Calculated properties

DFT-r2SCAN predicts that IrV3TiZr [R3m, No. 160] has a formation energy from the elements of -0.45 eV/atom. vdW-DF-cx predicts that Ni5IrWTa [Amm2, No. 38] (remark: doubtful: it includes the strain energy of another functional's geometry) has a formation energy from the elements of -0.28 eV/atom. rVV10 gives Bi4SrO6Br2 [I4/mmm, No. 139] a formation energy from the elements of -1.61 eV/atom. PET-OMat-S (machine-learned potential) predicts that Ta2MoIr8Ni [P3m1] has a formation energy from the elements of -0.09 eV/atom. DFT-r2SCAN predicts that Zn2MgTe3 [Cm, No. 8] has a formation energy from the elements of -0.71 eV/atom. OFR2 gives SnAu2 [Fm-3m, No. 225] a formation energy from the elements of 0.01 eV/atom. DFT-HSE06 gives CaLa3Au2Si2 [P1] (remark: doubtful: it includes the strain energy of another functional's geometry) a formation energy from the elements of -0.75 eV/atom. PET-OMAD-S (machine-learned potential) predicts that GaAl3Cd2Te8 [C2, No. 5] has a formation energy from the elements of -0.38 eV/atom.